First-principles data

GaAlPAs in P3m1, neutral Al-on-P antisite, 36-atom cell
functional: DSH
maximum local spin moment: 0.224 μ_B

rutile MgF2 in P42/mnm
functional: GGA-PBEsol
E_form: -3.54 eV/atom
experimental value: formation enthalpy -1124.2 kJ/mol (298 K)